When SrPd2P in Pnma is calculated with r2SCAN, the colour CIELAB (L*) is 71, the colour CIELAB (a*) is 3, the colour CIELAB (b*) is -1 and the colour CIELAB (C*) is 3.

When Ba2GaSn2 in C2/m is calculated with r2SCAN, the colour CIELAB (L*) is 76, the colour CIELAB (a*) is 0.00, the colour CIELAB (b*) is -1 and the colour CIELAB (C*) is 1.

We ran r2SCAN on SrMnCuAs2 in I-4m2 and found that its colour CIELAB (L*) is 63, its colour CIELAB (a*) is -1, its colour CIELAB (b*) is -5 and its colour CIELAB (C*) is 5.

When Ba3RhBi in Pm-3m is calculated with r²SCAN+rVV10, the colour CIELAB (L*) is 72, the colour CIELAB (a*) is -6, the colour CIELAB (b*) is 1 and the colour CIELAB (C*) is 6.

When Hf3Ru3GeSi2 in P-62m is calculated with r2SCAN, the colour CIELAB (L*) is 77, the colour CIELAB (a*) is -1, the colour CIELAB (b*) is 0.00 and the colour CIELAB (C*) is 1.

When PdCu2Au6 in C2/m is calculated with r2SCAN, the colour CIELAB (L*) is 81, the colour CIELAB (a*) is 2, the colour CIELAB (b*) is 7 and the colour CIELAB (C*) is 7.

When Sr5CaAg6 in Immm is calculated with r2SCAN, the colour CIELAB (L*) is 73, the colour CIELAB (a*) is -5, the colour CIELAB (b*) is -8 and the colour CIELAB (C*) is 10.

When Mg6Ga5Bi in Cmmm is calculated with r2SCAN, the colour CIELAB (L*) is 89, the colour CIELAB (a*) is -1, the colour CIELAB (b*) is 2 and the colour CIELAB (C*) is 3.

We ran r2SCAN on Sc2ZnGa3 in Fmmm and found that its colour CIELAB (L*) is 77, its colour CIELAB (a*) is 2, its colour CIELAB (b*) is 1 and its colour CIELAB (C*) is 2.

We ran r²SCAN+rVV10 on AgTa4Te8 in R-3m and found that its colour CIELAB (L*) is 63, its colour CIELAB (a*) is 5, its colour CIELAB (b*) is 2 and its colour CIELAB (C*) is 5.

When Ba3Mg2Ag4Zn2 in P-3m1 is calculated with r2SCAN, the colour CIELAB (L*) is 86, the colour CIELAB (a*) is 0.00, the colour CIELAB (b*) is 0.00 and the colour CIELAB (C*) is 1.

When CaLaIr2Al in Imm2 is calculated with r2SCAN, the colour CIELAB (L*) is 73, the colour CIELAB (a*) is 3, the colour CIELAB (b*) is 2 and the colour CIELAB (C*) is 4.

When MgFeP in P4/nmm is calculated with r2SCAN, the colour CIELAB (L*) is 72, the colour CIELAB (a*) is 2, the colour CIELAB (b*) is 0.00 and the colour CIELAB (C*) is 2.

We ran r2SCAN on TiWRh6 in P-6m2 and found that its colour CIELAB (L*) is 85, its colour CIELAB (a*) is -2, its colour CIELAB (b*) is -3 and its colour CIELAB (C*) is 3.

When ScTiIn2 in P4/mmm is calculated with r2SCAN, the colour CIELAB (L*) is 74, the colour CIELAB (a*) is -2, the colour CIELAB (b*) is -1 and the colour CIELAB (C*) is 2.

When Sr5Zn4In in P4/mmm is calculated with r2SCAN, the colour CIELAB (L*) is 83, the colour CIELAB (a*) is -1, the colour CIELAB (b*) is 0.00 and the colour CIELAB (C*) is 1.

When Hf6CuP2 in P-62m is calculated with r2SCAN, the colour CIELAB (L*) is 77, the colour CIELAB (a*) is 1, the colour CIELAB (b*) is 2 and the colour CIELAB (C*) is 2.

When YAgPd6O8 in Pm-3 is calculated with r2SCAN, the colour CIELAB (L*) is 66, the colour CIELAB (a*) is 6, the colour CIELAB (b*) is 1 and the colour CIELAB (C*) is 6.

When Ac2TlIn in Fm-3m is calculated with r2SCAN, the colour CIELAB (L*) is 85, the colour CIELAB (a*) is 3, the colour CIELAB (b*) is 0.00 and the colour CIELAB (C*) is 3.

When Sr2Cu2In3 in C2/m is calculated with r2SCAN, the colour CIELAB (L*) is 82, the colour CIELAB (a*) is 4, the colour CIELAB (b*) is 8 and the colour CIELAB (C*) is 8.

When LaAg2As2 in I4/mmm is calculated with r2SCAN, the colour CIELAB (L*) is 76, the colour CIELAB (a*) is -2, the colour CIELAB (b*) is 0.00 and the colour CIELAB (C*) is 2.

When Sc8C3O4N in R-3m is calculated with r2SCAN, the colour CIELAB (L*) is 61, the colour CIELAB (a*) is -4, the colour CIELAB (b*) is -1 and the colour CIELAB (C*) is 5.

We ran r2SCAN on Pd5Sn7 in I4mm and found that its colour CIELAB (L*) is 84, its colour CIELAB (a*) is 0.00, its colour CIELAB (b*) is 3 and its colour CIELAB (C*) is 3.

When Ir2FeSi in P4/mmm is calculated with r2SCAN, the colour CIELAB (L*) is 77, the colour CIELAB (a*) is 0.00, the colour CIELAB (b*) is 1 and the colour CIELAB (C*) is 1.